Relaxed structures from a DFT study of Ag on Ti's site in SrTiO3 (I4/mcm)

They can include metastable forms and reference structures, such as a clean host or a free molecule. Learned potentials proposed many of the starting structures, and made any amorphous part.

A periodic cell (1 Ag, 78 O, 26 Sr and 25 Ti atoms, charge -3), relaxed in HSE06:
130
Lattice="11.0356 -5.5178 0 8.2767 8.2767 3.913 -2.7588 2.759 11.7386" pbc="T T T"
Sr 11.037 -2.861 1.888
Sr 2.759 -0.066 1.939
Sr 5.551 2.732 1.937
O 8.405 -2.729 1.979
Sr 8.28 -0.042 1.956
O 10.918 0.023 1.973
O 5.357 0.051 1.987
O 2.97 2.914 2.009
O 6.933 -1.268 3.807
O 17.526 1.426 3.773
O 1.303 1.458 3.822
O 12.272 1.52 3.8
O 12.565 4.221 3.827
Ti 8.28 -2.83 3.928
O 12.462 -1.279 3.858
Ti 5.526 -0.029 3.873
Ti 11.028 -0.045 3.878
O 6.796 1.477 3.864
Ti 2.806 2.748 3.853
Ti 8.299 2.734 3.88
Ti 13.759 2.711 3.862
O 6.977 4.231 3.869
Ti 5.491 5.498 3.852
Ti 11.026 5.482 3.878
O 4.194 -1.429 4.027
O 9.726 -1.421 4.027
O 14.949 1.225 4.034
O 4.027 1.316 4.012
O 9.518 1.275 4.01
O 9.792 3.963 4.001
O 15.284 4.044 4.01
O 9.571 -4.163 4.154
O 4.17 4.022 4.156
O 9.716 6.587 4.285
Sr 11.05 -2.778 5.82
O 8.049 -2.691 5.821
Sr 2.787 -0.023 5.836
Sr 8.229 -0.033 5.815
Sr 11.038 2.717 5.846
Sr 16.52 2.706 5.823
Sr 13.829 5.477 5.842
O 5.608 0.036 5.885
Sr 13.793 -0.048 5.867
O 11.22 0.105 5.864
O 2.577 2.744 5.92
Sr 5.533 2.729 5.853
O 8.167 2.786 5.905
O 13.655 2.768 5.91
O 5.639 5.547 5.94
Sr 8.247 5.495 5.892
O 11.294 5.394 5.953
O 7.952 8.295 6.099
O 9.628 -1.244 7.536
O 4.184 1.493 7.729
O 15.113 4.222 7.708
O 9.727 6.944 7.718
Ti 8.291 -2.818 7.796
Ti 11.011 -0.053 7.762
Ti 5.503 -0.046 7.815
O 9.718 1.478 7.776
O 15.234 1.458 7.782
Ti 2.767 2.725 7.771
Ti 8.27 2.722 7.796
Ti 13.776 2.722 7.802
O 4.063 4.217 7.772
O 9.603 4.217 7.781
Ti 5.536 5.509 7.794
Ti 11.059 5.472 7.774
Ti 8.295 8.251 7.808
O 6.799 -1.392 7.911
O 6.962 1.353 7.921
O 1.309 4.117 7.918
O 6.831 4.093 7.932
O 1.433 1.349 8.001
O 12.488 1.361 7.966
O 12.372 4.081 8.033
O 6.938 6.815 8.069
O 8.627 -2.565 9.509
Sr 8.284 -0.041 9.725
Sr 5.496 2.745 9.74
Sr 11.002 2.734 9.747
Sr 2.762 5.502 9.736
Sr 2.751 -0.023 9.763
O 10.878 -0.03 9.771
O 5.323 0.094 9.768
Sr 0.04 2.75 9.754
O 2.881 2.801 9.822
O 8.38 2.801 9.805
O 13.989 2.81 9.816
O 5.363 5.499 9.842
Sr 8.294 5.489 9.771
Sr 13.779 5.498 9.759
O 10.91 5.56 9.833
Sr 5.516 8.233 9.786
O 8.491 8.249 9.858
O 6.971 9.729 11.523
O 6.957 -0.996 11.584
O 12.343 1.548 11.568
Ti 5.505 -0.032 11.725
Ti 11.061 -0.035 11.692
O 1.307 1.5 11.674
O 6.753 1.62 11.671
Ti 2.758 2.73 11.706
Ti 8.243 2.709 11.708
Ti 13.777 2.718 11.698
O 1.545 4.319 11.659
O 7.014 4.311 11.694
O 12.519 4.269 11.677
Ti 5.519 5.47 11.703
Ti 11.022 5.476 11.704
O 6.822 7.014 11.693
O 12.337 7.015 11.677
Ti 8.281 8.25 11.697
O 9.557 1.353 11.815
O 9.752 4.103 11.84
O 4.016 1.358 11.873
O 4.26 4.074 11.886
O 15.255 4.098 11.916
O 4.071 6.857 11.853
O 9.592 6.851 11.91
O -1.095 4.188 12.033
O 13.577 2.647 13.702
Sr 11.001 2.747 13.668
Sr 8.26 5.502 13.667
O 11.194 5.516 13.719
Sr 13.783 5.523 13.667
O 5.617 5.554 13.737
Sr 5.504 8.245 13.693
O 8.105 8.328 13.733
Ag 5.535 10.947 15.564

The perfect supercell (78 O, 26 Sr and 26 Ti atoms), relaxed in HSE06:
130
Lattice="11.0356 -5.5178 0 8.2767 8.2767 3.913 -2.7588 2.759 11.7386" pbc="T T T"
Ti 0 0 0
O 8.284 -2.754 1.956
Sr 11.036 -2.759 1.957
Sr 2.759 0 1.956
O 5.51 -0.005 1.956
Sr 8.277 0 1.956
O 11.028 -0.005 1.957
O 2.766 2.764 1.956
Sr 5.518 2.759 1.956
O 9.596 -4.199 3.915
Ti 8.277 -2.759 3.913
O 4.199 -1.44 3.921
O 9.717 -1.44 3.921
O 6.958 -1.319 3.911
O 12.476 -1.319 3.911
Ti 5.518 0 3.913
Ti 11.036 0 3.913
O 4.078 1.319 3.915
O 9.596 1.319 3.915
O 15.113 1.319 3.915
O 1.319 1.44 3.904
O 6.837 1.44 3.904
O 12.355 1.44 3.905
Ti 2.759 2.759 3.913
Ti 8.277 2.759 3.913
Ti 13.795 2.759 3.913
O 4.199 4.078 3.921
O 9.717 4.078 3.921
O 15.235 4.078 3.921
O 6.958 4.199 3.911
O 12.476 4.199 3.911
Ti 5.518 5.518 3.913
Ti 11.036 5.518 3.913
O 9.596 6.837 3.915
O 6.837 6.958 3.905
O 8.269 -2.764 5.869
Sr 11.036 -2.759 5.869
Sr 2.759 0 5.869
O 5.525 0.005 5.869
Sr 8.277 0 5.869
O 11.043 0.005 5.869
Sr 13.795 0 5.869
O 2.751 2.754 5.869
Sr 5.518 2.759 5.869
O 8.269 2.754 5.869
Sr 11.036 2.759 5.869
O 13.787 2.754 5.869
Sr 16.553 2.759 5.869
O 5.525 5.523 5.869
Sr 8.277 5.518 5.869
O 11.043 5.523 5.869
Sr 13.795 5.518 5.869
O 8.269 8.272 5.869
Ti 8.277 -2.759 7.826
O 6.837 -1.44 7.828
O 9.596 -1.319 7.817
Ti 5.518 0 7.826
Ti 11.036 0 7.826
O 1.44 1.319 7.834
O 6.958 1.319 7.834
O 12.476 1.319 7.834
O 4.199 1.44 7.824
O 9.717 1.44 7.824
O 15.235 1.44 7.824
Ti 2.759 2.759 7.826
Ti 8.277 2.759 7.826
Ti 13.795 2.759 7.826
O 1.319 4.078 7.828
O 6.837 4.078 7.828
O 12.355 4.078 7.828
O 4.078 4.199 7.817
O 9.596 4.199 7.817
O 15.113 4.199 7.817
Ti 5.518 5.518 7.826
Ti 11.036 5.518 7.826
O 6.958 6.837 7.834
O 9.717 6.958 7.824
Ti 8.277 8.277 7.826
O 8.284 -2.754 9.782
Sr 2.759 0 9.782
O 5.51 -0.005 9.782
Sr 8.277 0 9.782
O 11.028 -0.005 9.782
Sr 0 2.759 9.782
O 2.766 2.764 9.782
Sr 5.518 2.759 9.782
O 8.284 2.764 9.782
Sr 11.036 2.759 9.782
O 13.802 2.764 9.782
Sr 2.759 5.518 9.782
O 5.51 5.513 9.782
Sr 8.277 5.518 9.782
O 11.028 5.513 9.782
Sr 13.795 5.518 9.782
Sr 5.518 8.277 9.782
O 8.284 8.281 9.782
O 9.717 -1.44 11.747
O 6.958 -1.319 11.737
Ti 5.518 0 11.739
Ti 11.036 0 11.739
O 4.078 1.319 11.741
O 9.596 1.319 11.741
O 1.319 1.44 11.73
O 6.837 1.44 11.73
O 12.355 1.44 11.73
Ti 2.759 2.759 11.739
Ti 8.277 2.759 11.739
Ti 13.795 2.759 11.739
O 4.199 4.078 11.747
O 9.717 4.078 11.747
O 15.235 4.078 11.747
O 1.44 4.199 11.737
O 6.958 4.199 11.737
O 12.476 4.199 11.737
Ti 5.518 5.518 11.739
Ti 11.036 5.518 11.739
O 4.078 6.837 11.741
O 9.596 6.837 11.741
O 6.837 6.958 11.73
O 12.355 6.958 11.73
Ti 8.277 8.277 11.739
O 6.958 9.717 11.737
Sr 11.036 2.759 13.695
O 13.787 2.754 13.695
O 5.525 5.523 13.695
Sr 8.277 5.518 13.695
O 11.043 5.523 13.695
Sr 13.795 5.518 13.695
Sr 5.518 8.277 13.695
O 8.269 8.272 13.695

A periodic cell (1 Ag, 78 O, 26 Sr and 25 Ti atoms, charge -2, net moment 1 μB), relaxed in HSE06:
130
Lattice="11.0356 -5.5178 0 8.2767 8.2767 3.913 -2.7588 2.759 11.7386" pbc="T T T"
Ag 11.024 -5.509 0.01
O 8.449 -2.788 1.92
O 5.342 -0.016 1.927
O 10.91 -0.045 1.912
O 2.976 2.853 1.945
Sr 11.054 -2.738 1.971
Sr 2.766 0.011 1.981
Sr 8.295 0.02 1.987
Sr 5.545 2.773 1.986
O 6.751 6.83 3.646
O 6.918 -1.36 3.74
O 12.362 1.398 3.738
O 12.444 -1.375 3.796
O 1.346 1.393 3.757
O 6.854 1.377 3.784
O 6.926 4.124 3.817
O 12.455 4.126 3.771
Ti 13.781 2.79 3.949
Ti 11.048 5.557 3.925
Ti 8.268 -2.736 3.96
O 4.172 -1.447 3.993
O 9.682 -1.429 3.987
Ti 5.54 0.034 3.951
Ti 11.041 0.044 3.959
O 4.091 1.315 3.975
O 9.61 1.301 3.961
O 15.103 1.291 3.994
Ti 2.776 2.798 3.963
Ti 8.288 2.811 3.954
O 9.7 4.037 4.003
O 15.181 4.091 3.992
Ti 5.508 5.553 3.971
O 9.621 -4.16 4.135
O 4.167 4.061 4.082
O 9.683 6.741 4.098
O 8.04 -2.74 5.789
O 5.651 -0.019 5.823
O 11.215 0.044 5.809
O 2.588 2.706 5.841
O 8.148 2.716 5.839
O 13.646 2.716 5.826
Sr 11.049 -2.717 5.865
Sr 2.784 0.022 5.887
Sr 8.268 0.036 5.877
Sr 13.798 0.027 5.917
Sr 5.536 2.785 5.909
Sr 11.038 2.783 5.907
Sr 16.506 2.778 5.893
O 11.223 5.445 5.872
Sr 13.8 5.537 5.892
O 5.694 5.558 5.865
Sr 8.289 5.561 5.916
O 7.929 8.129 6.138
O 9.648 -1.322 7.533
O 15.149 4.139 7.647
O 4.156 1.395 7.667
O 9.692 1.399 7.713
O 15.212 1.375 7.721
O 4.099 4.132 7.672
O 9.617 4.142 7.707
O 9.714 6.886 7.732
Ti 8.264 -2.732 7.817
Ti 11.041 5.565 7.844
O 6.856 -1.403 7.918
Ti 5.514 0.036 7.881
Ti 11.003 0.004 7.864
O 6.92 1.33 7.894
O 12.455 1.331 7.913
Ti 2.787 2.802 7.861
Ti 8.285 2.798 7.871
Ti 13.776 2.784 7.886
O 1.352 4.091 7.878
O 6.861 4.075 7.883
O 12.397 4.068 7.922
Ti 5.54 5.572 7.901
Ti 8.268 8.334 7.854
O 1.402 1.335 7.962
O 6.897 6.804 8.118
O 8.635 -2.734 9.521
O 10.873 -0.063 9.724
O 5.316 0.049 9.728
O 8.4 2.75 9.744
O 13.966 2.772 9.74
Sr 2.746 0.028 9.81
Sr 8.278 0.006 9.805
Sr 0.059 2.782 9.813
O 2.91 2.765 9.751
Sr 5.529 2.787 9.821
Sr 11.027 2.779 9.814
O 5.318 5.415 9.783
Sr 2.746 5.542 9.805
Sr 8.311 5.546 9.838
O 10.919 5.483 9.767
Sr 13.755 5.534 9.813
O 8.514 8.213 9.838
Sr 5.499 8.294 9.818
O 6.838 -1.247 11.499
O 12.41 1.416 11.522
O 6.941 9.646 11.485
O 1.354 1.385 11.615
O 6.848 1.438 11.608
O 12.464 4.147 11.63
O 1.446 4.181 11.615
O 6.945 4.167 11.635
O 6.86 6.895 11.615
O 12.39 6.909 11.613
Ti 8.28 8.35 11.717
Ti 5.542 0.018 11.783
Ti 11.044 0.007 11.806
O 4.085 1.348 11.832
O 9.646 1.371 11.784
Ti 2.794 2.789 11.798
Ti 8.276 2.783 11.786
Ti 13.754 2.769 11.797
O 9.687 4.101 11.812
O 15.207 4.095 11.841
Ti 5.531 5.562 11.777
Ti 11.025 5.561 11.781
O 4.122 6.847 11.805
O 4.178 4.071 11.868
O 9.648 6.834 11.866
O 9.798 -1.319 11.957
O 13.594 2.648 13.651
Sr 11.012 2.786 13.72
O 5.645 5.515 13.675
O 11.207 5.486 13.665
Sr 13.777 5.549 13.707
Sr 8.269 5.561 13.709
Sr 5.517 8.325 13.714
O 8.105 8.264 13.686

A periodic cell (1 Ag, 78 O, 26 Sr and 25 Ti atoms, charge -1, net moment 2 μB), relaxed in HSE06:
130
Lattice="11.0356 -5.5178 0 8.2767 8.2767 3.913 -2.7588 2.759 11.7386" pbc="T T T"
Ag 0.013 -0.002 0.028
Sr 11.094 -2.75 1.967
O 8.23 -2.632 2.019
O 5.486 -0.098 2.017
O 11.008 -0.099 2.01
Sr 2.807 -0.006 1.967
Sr 8.324 0.005 1.964
Sr 5.569 2.752 1.955
O 2.798 2.901 2.029
O 9.603 6.664 3.85
O 6.68 6.943 3.839
O 9.564 -4.209 3.889
Ti 8.346 -2.76 3.91
Ti 5.584 0.007 3.902
Ti 11.097 0.015 3.895
O 4.032 1.304 3.897
O 9.539 1.274 3.905
O 15.031 1.266 3.899
O 1.293 1.446 3.887
O 6.794 1.442 3.895
O 12.297 1.455 3.88
Ti 2.819 2.757 3.893
Ti 8.348 2.765 3.893
Ti 13.857 2.772 3.891
Ti 5.542 5.5 3.881
Ti 11.095 5.53 3.889
O 4.183 -1.46 4.04
O 9.706 -1.465 4.037
O 6.933 -1.304 4.046
O 12.462 -1.309 4.022
O 9.744 3.997 4.04
O 15.24 4.041 4.027
O 6.958 4.206 4.026
O 12.497 4.201 4.046
O 4.193 4.045 4.093
O 8.244 -2.877 5.899
Sr 11.076 -2.751 5.876
Sr 2.813 0.003 5.879
Sr 8.322 -0.004 5.865
Sr 13.836 0 5.867
O 5.478 0.119 5.922
O 11.048 0.106 5.916
O 13.781 2.645 5.925
O 2.716 2.657 5.938
O 8.248 2.664 5.93
Sr 5.57 2.759 5.875
Sr 11.098 2.76 5.868
Sr 16.602 2.767 5.865
Sr 8.328 5.502 5.859
Sr 13.843 5.525 5.869
O 5.524 5.62 5.944
O 11.032 5.602 5.938
O 8.252 8.092 6.028
O 9.582 -1.307 7.732
Ti 8.34 -2.762 7.824
O 6.795 -1.431 7.753
Ti 5.58 -0.001 7.805
Ti 11.092 -0.006 7.802
Ti 2.82 2.764 7.806
Ti 8.339 2.761 7.804
Ti 13.857 2.76 7.802
O 1.287 4.074 7.822
O 6.809 4.071 7.823
O 12.331 4.063 7.812
O 4.046 4.199 7.805
O 9.566 4.196 7.808
O 15.081 4.194 7.789
Ti 5.585 5.528 7.808
Ti 11.104 5.522 7.812
O 6.937 1.313 7.946
O 12.459 1.31 7.943
O 9.696 1.444 7.935
O 15.222 1.442 7.945
O 4.172 1.453 7.941
Ti 8.344 8.27 7.855
O 1.421 1.309 7.967
O 6.936 6.817 8.015
O 9.718 6.952 7.998
O 8.27 -2.583 9.696
O 5.496 -0.087 9.829
O 11.008 -0.092 9.825
Sr 2.804 0.004 9.779
Sr 8.315 -0.001 9.778
Sr 11.083 2.749 9.769
Sr 0.014 2.765 9.796
Sr 5.556 2.766 9.769
O 8.27 2.849 9.839
O 2.75 2.861 9.845
O 13.791 2.853 9.833
O 11.038 5.392 9.845
Sr 2.797 5.524 9.773
Sr 8.33 5.507 9.788
Sr 13.849 5.507 9.775
Sr 5.558 8.283 9.789
O 8.271 8.392 9.847
O 5.476 5.404 9.852
Ti 5.561 0.042 11.729
Ti 11.091 -0.009 11.716
O 4.022 1.299 11.719
O 9.556 1.317 11.73
O 1.284 1.455 11.717
O 6.77 1.511 11.713
O 12.32 1.476 11.683
Ti 13.842 2.743 11.716
Ti 2.817 2.78 11.718
Ti 8.332 2.759 11.719
Ti 5.585 5.517 11.715
Ti 11.101 5.513 11.715
O 4.044 6.821 11.73
O 9.573 6.826 11.691
O 6.801 6.972 11.716
O 12.323 6.965 11.723
Ti 8.346 8.277 11.738
O 1.496 4.252 11.844
O 6.953 9.719 11.846
O 9.859 -1.409 11.923
O 6.934 -1.174 11.899
O 4.219 4.04 11.877
O 9.709 4.067 11.861
O 15.217 4.058 11.856
O 6.971 4.24 11.851
O 12.475 4.218 11.868
O 13.736 2.609 13.745
Sr 11.072 2.765 13.677
Sr 8.33 5.518 13.688
Sr 13.844 5.533 13.674
O 11.022 5.614 13.749
O 8.302 8.13 13.735
Sr 5.55 8.277 13.687
O 5.511 5.609 13.757

A periodic cell (1 Ag, 78 O, 26 Sr and 25 Ti atoms, net moment 1 μB), relaxed in HSE06:
130
Lattice="11.0356 -5.5178 0 8.2767 8.2767 3.913 -2.7588 2.759 11.7386" pbc="T T T"
Sr 8.324 0.008 1.944
Sr 11.075 -2.752 1.96
O 8.242 -2.667 2.029
O 5.506 -0.083 2.016
O 11.021 -0.083 2.014
Sr 2.81 -0.011 1.967
Sr 5.56 2.747 1.953
O 2.73 2.859 2.01
O 9.574 -4.21 3.863
Ti 8.337 -2.752 3.875
Ti 5.578 0.006 3.897
Ti 11.1 0 3.895
O 4.038 1.322 3.875
O 9.568 1.317 3.909
O 15.093 1.317 3.901
O 1.285 1.432 3.897
O 6.808 1.436 3.912
O 12.331 1.432 3.904
Ti 2.816 2.762 3.885
Ti 8.341 2.755 3.889
Ti 13.86 2.759 3.889
Ti 5.576 5.513 3.883
Ti 11.109 5.507 3.898
O 9.571 6.831 3.867
O 6.816 6.954 3.898
O 4.173 -1.455 4.006
O 9.689 -1.444 4.016
O 6.926 -1.318 4.049
O 12.443 -1.322 4.025
O 4.171 4.074 4.019
O 9.69 4.07 4.009
O 15.213 4.067 4.028
O 6.932 4.2 4.022
Ti 8.33 8.254 3.971
O 12.46 4.191 4.056
O 8.295 -2.912 5.895
Sr 11.036 -2.754 5.888
Sr 2.79 0.007 5.851
Sr 8.315 -0.007 5.87
Sr 13.838 -0.002 5.855
O 5.438 0.131 5.906
O 11.027 0.085 5.924
O 2.746 2.676 5.924
O 8.264 2.682 5.926
O 13.782 2.653 5.932
Sr 5.558 2.775 5.858
Sr 11.081 2.757 5.857
Sr 16.594 2.752 5.867
Sr 8.323 5.503 5.876
Sr 13.837 5.523 5.862
O 5.489 5.594 5.924
O 10.998 5.585 5.922
O 8.275 8.175 5.886
O 6.645 -1.424 7.761
O 9.536 -1.251 7.786
Ti 5.537 0.048 7.786
Ti 11.105 0.013 7.805
Ti 2.807 2.768 7.799
Ti 8.335 2.756 7.802
Ti 13.866 2.764 7.799
O 1.267 4.041 7.821
O 6.801 4.073 7.815
O 12.319 4.058 7.807
O 4.03 4.216 7.825
O 9.559 4.201 7.831
O 15.077 4.195 7.812
Ti 5.574 5.519 7.8
Ti 11.095 5.511 7.803
Ag 8.276 -2.767 7.862
O 1.501 1.239 7.908
O 6.949 1.307 7.92
O 12.462 1.279 7.935
O 9.714 1.458 7.935
O 15.219 1.45 7.945
O 6.937 6.828 7.911
O 9.694 6.958 7.915
Ti 8.335 8.279 7.856
O 4.208 1.493 7.958
O 8.239 -2.62 9.849
O 5.495 -0.074 9.847
O 11.023 -0.085 9.844
Sr 2.806 0.008 9.79
Sr 8.314 0.004 9.773
Sr 0.033 2.758 9.794
O 2.713 2.83 9.844
Sr 5.567 2.772 9.783
O 8.247 2.826 9.837
Sr 11.066 2.763 9.775
O 13.766 2.835 9.838
O 5.506 5.434 9.837
O 11.032 5.427 9.83
Sr 2.804 5.505 9.779
Sr 8.314 5.512 9.774
Sr 13.83 5.508 9.77
Sr 5.553 8.28 9.793
O 8.265 8.33 9.807
Ti 5.583 0.002 11.702
Ti 11.065 -0.027 11.72
O 4.042 1.31 11.736
O 9.561 1.3 11.724
O 1.283 1.433 11.749
O 6.804 1.431 11.745
O 12.327 1.465 11.732
Ti 13.798 2.718 11.711
Ti 2.825 2.758 11.719
Ti 8.341 2.762 11.717
Ti 5.579 5.528 11.713
Ti 11.09 5.545 11.709
O 4.031 6.806 11.727
O 9.542 6.762 11.709
O 6.802 6.941 11.736
O 12.255 7.007 11.735
Ti 8.357 8.276 11.743
O 9.712 4.037 11.838
O 4.178 4.054 11.835
O 6.938 4.192 11.846
O 12.485 4.226 11.849
O 9.71 -1.448 11.854
O 6.933 -1.316 11.866
O 15.26 3.997 11.867
O 1.418 4.214 11.858
O 7.107 9.655 11.908
Sr 11.072 2.766 13.689
Sr 8.326 5.501 13.682
Sr 13.836 5.519 13.687
Sr 5.571 8.264 13.693
O 13.773 2.669 13.753
O 5.489 5.584 13.752
O 11.013 5.596 13.756
O 8.326 8.138 13.758

A periodic cell (1 Ag, 78 O, 26 Sr and 25 Ti atoms, charge +1), relaxed in HSE06:
130
Lattice="11.0356 -5.5178 0 8.2767 8.2767 3.913 -2.7588 2.759 11.7386" pbc="T T T"
O 8.307 -2.68 1.95
O 5.544 -0.061 1.925
O 11.052 -0.056 1.926
O 2.823 2.851 1.927
Sr 11.02 -2.767 1.966
Sr 2.727 -0.014 1.988
Sr 8.242 0.012 1.984
Sr 5.505 2.754 1.991
O 4.117 1.331 3.846
O 1.358 1.448 3.817
O 6.874 1.457 3.838
O 12.38 1.469 3.834
O 9.564 6.786 3.834
O 6.797 7.029 3.778
O 9.635 -4.182 3.869
Ti 8.232 -2.766 3.872
O 4.233 -1.423 3.936
O 6.995 -1.318 3.944
O 12.519 -1.308 3.922
Ti 5.469 -0.004 3.95
O 9.622 1.319 3.854
O 15.119 1.32 3.857
O 9.766 4.072 3.937
O 15.28 4.084 3.941
O 6.997 4.227 3.912
O 12.501 4.239 3.927
O 9.752 -1.432 3.96
Ti 10.994 -0.018 3.964
Ti 2.699 2.735 3.955
Ti 8.251 2.745 3.963
Ti 13.796 2.699 3.963
O 4.252 4.092 3.966
Ti 11.065 5.446 3.97
Ti 5.48 5.454 3.966
O 5.553 0.071 5.842
O 11.086 0.067 5.837
O 2.771 2.695 5.833
O 8.294 2.711 5.834
O 13.804 2.716 5.834
O 5.577 5.594 5.833
O 11.077 5.588 5.839
O 8.256 8.17 5.849
O 8.283 -2.83 5.88
Sr 11.013 -2.755 5.893
Sr 2.732 -0.008 5.908
Sr 8.247 0.013 5.878
Sr 13.765 -0.015 5.912
Sr 5.49 2.743 5.912
Sr 11.016 2.74 5.908
Sr 16.571 2.746 5.867
Sr 8.265 5.521 5.89
Sr 13.765 5.508 5.903
O 9.631 -1.326 7.732
O 4.122 4.196 7.739
Ti 8.246 -2.738 7.752
O 6.873 -1.44 7.763
Ti 5.464 0.002 7.849
O 6.989 1.33 7.847
O 4.23 1.431 7.839
O 9.748 1.431 7.832
O 15.262 1.435 7.821
O 1.36 4.082 7.768
O 6.88 4.086 7.77
O 12.401 4.088 7.771
O 9.642 4.2 7.752
O 15.159 4.205 7.759
O 9.746 6.963 7.843
Ti 10.988 0.009 7.877
O 1.468 1.328 7.851
O 12.502 1.329 7.856
Ti 2.702 2.755 7.874
Ti 8.223 2.759 7.876
Ti 13.751 2.755 7.874
Ti 5.468 5.516 7.869
Ti 10.982 5.514 7.875
O 6.986 6.853 7.879
Ti 8.228 8.265 7.911
O 5.522 5.459 9.748
O 8.322 8.358 9.742
O 8.336 -2.64 9.757
O 5.539 -0.053 9.763
O 11.036 -0.076 9.751
Sr 2.725 -0.003 9.793
Sr 8.249 0.011 9.8
Sr -0.036 2.762 9.809
O 2.805 2.819 9.754
Sr 5.48 2.773 9.801
O 8.32 2.819 9.751
Sr 11.003 2.782 9.804
O 13.842 2.816 9.75
Sr 2.738 5.527 9.803
Sr 8.238 5.51 9.82
O 11.06 5.466 9.75
Sr 13.754 5.526 9.785
Sr 5.482 8.265 9.794
O 12.356 1.436 11.637
O 6.869 6.967 11.648
Ag 8.292 -2.751 11.724
Ti 5.432 0.025 11.737
O 4.103 1.295 11.681
O 9.616 1.3 11.68
O 1.331 1.466 11.66
O 6.851 1.461 11.669
O 1.488 4.212 11.75
O 6.997 4.205 11.746
O 12.508 4.192 11.744
O 4.095 6.827 11.682
O 9.631 6.842 11.672
O 12.399 6.962 11.666
O 9.805 -1.49 11.823
O 7.04 -1.247 11.783
Ti 11.045 0.085 11.785
Ti 2.684 2.782 11.78
Ti 8.212 2.761 11.787
Ti 13.784 2.807 11.791
O 4.242 4.071 11.765
O 9.755 4.082 11.764
O 15.255 4.073 11.786
Ti 5.461 5.518 11.787
Ti 10.978 5.517 11.789
Ti 8.217 8.277 11.807
O 6.983 9.712 11.759
O 13.782 2.686 13.66
Sr 11.004 2.771 13.727
Sr 8.246 5.498 13.724
Sr 13.781 5.536 13.701
O 5.56 5.586 13.66
O 11.072 5.594 13.664
O 8.293 8.218 13.664
Sr 5.495 8.284 13.724

A periodic cell (1 Ag, 78 O, 26 Sr and 25 Ti atoms, charge +1), relaxed in HSE06:
130
Lattice="11.0356 -5.5178 0 8.2767 8.2767 3.913 -2.7588 2.759 11.7386" pbc="T T T"
Sr 8.329 0.014 1.935
Sr 5.561 2.735 1.949
O 8.277 -2.668 2.019
Sr 11.081 -2.75 1.96
O 5.495 -0.076 2.01
O 11.005 -0.078 2.013
Sr 2.814 -0.01 1.972
O 2.769 2.847 2.009
Ti 8.341 -2.74 3.848
O 9.591 -4.196 3.873
Ti 5.583 0.006 3.885
Ti 11.102 0.003 3.89
O 4.067 1.331 3.909
O 9.59 1.333 3.921
O 15.109 1.337 3.91
O 1.308 1.413 3.88
O 6.827 1.417 3.905
O 12.351 1.419 3.891
Ti 2.816 2.762 3.883
Ti 8.345 2.756 3.883
Ti 13.867 2.76 3.882
Ti 5.574 5.504 3.875
Ti 11.104 5.517 3.902
O 6.837 6.946 3.876
O 9.586 6.854 3.887
O 4.161 -1.441 4.01
O 9.678 -1.433 4.034
O 6.922 -1.343 4.015
O 12.437 -1.339 4.004
O 4.161 4.091 4.03
O 9.677 4.089 4.011
O 15.202 4.086 4.032
O 6.919 4.186 4.004
O 12.439 4.188 4.008
Ti 8.319 8.245 4.002
Sr 13.839 0.012 5.845
Sr 5.551 2.779 5.849
Sr 11.078 2.771 5.847
Sr 13.836 5.526 5.849
O 8.252 -2.93 5.91
Sr 11.029 -2.744 5.893
Sr 2.801 0.004 5.854
Sr 8.301 -0.001 5.865
O 5.497 0.076 5.918
O 11.058 0.081 5.927
O 2.733 2.669 5.926
O 8.252 2.683 5.925
O 13.758 2.669 5.925
Sr 16.591 2.753 5.865
Sr 8.321 5.503 5.878
O 5.513 5.59 5.92
O 11.019 5.581 5.916
O 8.257 8.179 5.878
O 9.549 -1.292 7.741
O 6.779 -1.49 7.774
Ti 5.511 0.077 7.791
Ti 11.099 0.06 7.802
Ti 2.764 2.806 7.789
Ti 8.321 2.772 7.792
Ti 13.868 2.784 7.793
O 1.307 4.058 7.836
O 6.825 4.075 7.827
O 12.338 4.073 7.825
O 4.061 4.174 7.813
O 9.58 4.179 7.819
O 15.102 4.178 7.789
Ti 5.572 5.534 7.794
Ti 11.097 5.521 7.806
Ag 8.273 -2.766 7.86
O 1.441 1.285 7.92
O 6.946 1.297 7.93
O 4.211 1.421 7.922
O 9.709 1.43 7.919
O 15.201 1.423 7.918
O 6.926 6.837 7.916
O 9.679 6.943 7.907
Ti 8.332 8.29 7.879
O 12.448 1.296 7.95
O 8.282 -2.603 9.826
O 5.506 -0.094 9.832
O 11.003 -0.091 9.836
Sr 2.807 0.007 9.786
Sr 8.311 0.004 9.765
Sr 0.021 2.752 9.787
O 2.753 2.809 9.833
Sr 5.562 2.78 9.771
O 8.273 2.824 9.836
Sr 11.062 2.765 9.766
O 13.8 2.842 9.836
O 5.497 5.441 9.834
O 11.012 5.441 9.834
Sr 2.806 5.5 9.771
Sr 8.319 5.503 9.769
Sr 13.841 5.518 9.768
Sr 5.549 8.277 9.793
O 8.262 8.348 9.809
Ti 11.055 -0.053 11.71
Ti 5.589 0 11.688
O 4.067 1.321 11.739
O 9.592 1.33 11.742
O 1.302 1.422 11.733
O 6.825 1.425 11.724
O 12.354 1.454 11.706
Ti 13.792 2.677 11.704
Ti 2.831 2.755 11.707
Ti 8.346 2.756 11.71
Ti 5.587 5.519 11.708
Ti 11.124 5.503 11.713
O 4.05 6.827 11.737
O 9.556 6.837 11.717
O 6.812 6.959 11.724
O 12.325 6.957 11.729
O 6.929 -1.328 11.845
O 4.174 4.071 11.836
O 9.695 4.079 11.847
O 1.417 4.202 11.827
O 6.934 4.197 11.828
O 12.464 4.206 11.831
Ti 8.37 8.24 11.753
O 9.703 -1.425 11.865
O 15.255 4.032 11.909
O 6.993 9.749 11.865
O 13.755 2.672 13.747
Sr 11.067 2.751 13.689
Sr 8.329 5.498 13.693
Sr 13.847 5.509 13.685
O 5.509 5.581 13.747
O 11.025 5.602 13.744
O 8.268 8.186 13.733
Sr 5.567 8.264 13.7
